DFT results

With r2SCAN+rVV10//rev-vdW-DF2, we obtain for the reaction Mo(N(CH3)2)4* → Mo(CH3NCH2)(N(CH3)2)3* + H* on Si-terminated tetragonal MoSi2(112) precovered with 15.7 Si per nm² (1.65 nm² cell) (remark: the same calculation in rev-vdW-DF2 missed its lab check on clean surfaces' barriers; the surface itself rearranges; the layer rearranges into a lower form than its reference; an adsorbed state may be short-lived; the barrier may be too high, as the path starts above the reactants' lowest state; the search may have missed a lower arrangement of the layer; the layer is metastable) an activation barrier relative to the adsorbed reactant of 1.37 eV. Calculations on the surface reaction Ni(C2H5)Cl* + H* ⟶ NiCl* + C2H6* on the Al/Ni-terminated NiAl(110) slab with harmonic transition-state theory on r2SCAN+rVV10//rev-vdW-DF2 (remark: the same calculation in rev-vdW-DF2 missed its lab check on barriers; the saddle is only one stage's, and another may be higher; DFT didn't follow the whole path) yield a common logarithm of the rate constant of the forward reaction in s⁻¹ per site, at 200 °C and unit coverages of 8.4, a common logarithm of the rate constant of the forward reaction in s⁻¹ per site, at 300 °C and unit coverages of 9.3, a common logarithm of the rate constant of the forward reaction in s⁻¹ per site, at 400 °C and unit coverages of 9.8 and a 300 °C reverse rate constant per site at unit coverages, log10(k/s⁻¹) of 9.1. With PBE0-D3(BJ)/SMD//B3LYP-D4 with 12 explicit outer waters, we obtain for [MnF2(H2O)4]⁺ + F⁻ ⇌ [MnF3(H2O)3] + H2O in water (remark: the same calculation in ωB97M-V/SMD missed its lab check; the method's mean absolute error on like measurements is 2.2 log units) a common logarithm of the equilibrium binding constant at 25 °C of 2.4. Calculations on the gas-phase dissociation SiClBrI⁻ → SiClI⁻ + Br with ωB97M-V//ωB97X-D3(BJ) (remark: not checked against measurements) yield a dissociation energy D_0 of 3.83 eV.